Y₂Pt₃AgGe₄ (space group P4̄m2); DFT-r2SCAN; ⟨V_Bader⟩(Y): 16.0 Å^3; ⟨V_Bader⟩(Pt): 23.9 Å^3; ⟨V_Bader⟩(Ag): 18.4 Å^3; ⟨V_Bader⟩(Ge): 16.3 Å^3
La2BiO2 (space group I4/mmm); DFT-r2SCAN; ⟨V_Bader⟩(La): 21.2 Å^3; ⟨V_Bader⟩(Bi): 48.3 Å^3; ⟨V_Bader⟩(O): 13.9 Å^3
Rb4IrO4 (space group C2/m); DFT-r2SCAN; ⟨V_Bader⟩(Rb): 26.1 Å^3; ⟨V_Bader⟩(Ir): 19.7 Å^3; ⟨V_Bader⟩(O): 16.8 Å^3
Rb₂Zn₂SbAs (space group P6̄m2); r²SCAN+rVV10; ⟨V_Bader⟩(Rb): 29.4 Å^3; ⟨V_Bader⟩(Zn): 21.7 Å^3; ⟨V_Bader⟩(Sb): 42.5 Å^3; ⟨V_Bader⟩(As): 38.1 Å^3
VMnB₃ (space group Cmcm); DFT-r2SCAN; ⟨V_Bader⟩(V): 7.9 Å^3; ⟨V_Bader⟩(Mn): 9.0 Å^3; ⟨V_Bader⟩(B): 7.7 Å^3
C₄₀H₃₂N₂O₄ (space group P1̄); r²SCAN+rVV10; ⟨V_Bader⟩(C): 10.5 Å^3; ⟨V_Bader⟩(H): 6.0 Å^3; ⟨V_Bader⟩(O): 16.0 Å^3; ⟨V_Bader⟩(N): 14.2 Å^3
SrMg₂PtGe (space group I4mm); DFT-r2SCAN; ⟨V_Bader⟩(Sr): 19.7 Å^3; ⟨V_Bader⟩(Mg): 7.2 Å^3; ⟨V_Bader⟩(Pt): 41.1 Å^3; ⟨V_Bader⟩(Ge): 37.1 Å^3
potassium dimolybdate (space group P1̄); DFT-r2SCAN; ⟨V_Bader⟩(K): 19.6 Å^3; ⟨V_Bader⟩(Mo): 9.9 Å^3; ⟨V_Bader⟩(O): 16.6 Å^3
Ca₃Ni₈Sn (space group R3m); DFT-r2SCAN; ⟨V_Bader⟩(Ca): 12.1 Å^3; ⟨V_Bader⟩(Ni): 14.9 Å^3; ⟨V_Bader⟩(Sn): 19.8 Å^3
Sr₂PbPuO₆ (space group P2₁/c); r²SCAN+U; ⟨V_Bader⟩(Sr): 17.2 Å^3; ⟨V_Bader⟩(Pb): 20.4 Å^3; ⟨V_Bader⟩(Pu): 13.9 Å^3; ⟨V_Bader⟩(O): 15.3 Å^3
La₂IrPt₃Sb₄ (space group P4̄m2); DFT-r2SCAN; ⟨V_Bader⟩(La): 22.8 Å^3; ⟨V_Bader⟩(Ir): 23.7 Å^3; ⟨V_Bader⟩(Pt): 24.3 Å^3; ⟨V_Bader⟩(Sb): 21.4 Å^3
Ir2ZnB (space group P63/mmc); DFT-r2SCAN; ⟨V_Bader⟩(Ir): 15.9 Å^3; ⟨V_Bader⟩(Zn): 11.4 Å^3; ⟨V_Bader⟩(B): 5.7 Å^3
Ba₄Ga₆O₁₂S (space group I4̄3m); DFT-r2SCAN; ⟨V_Bader⟩(Ba): 28.8 Å^3; ⟨V_Bader⟩(Ga): 9.5 Å^3; ⟨V_Bader⟩(O): 18.5 Å^3; ⟨V_Bader⟩(S): 51.6 Å^3
V₃O₄F₂ (space group P1̄); r²SCAN+U; ⟨V_Bader⟩(V): 7.7 Å^3; ⟨V_Bader⟩(O): 12.3 Å^3; ⟨V_Bader⟩(F): 11.4 Å^3
ErAgP₂Se₆ (space group P3̄1c); r²SCAN+rVV10; ⟨V_Bader⟩(Ag): 20.2 Å^3; ⟨V_Bader⟩(Er): 15.6 Å^3; ⟨V_Bader⟩(P): 14.8 Å^3; ⟨V_Bader⟩(Se): 31.0 Å^3
MoNiGa (space group Imma); DFT-r2SCAN; ⟨V_Bader⟩(Mo): 15.3 Å^3; ⟨V_Bader⟩(Ni): 11.7 Å^3; ⟨V_Bader⟩(Ga): 11.8 Å^3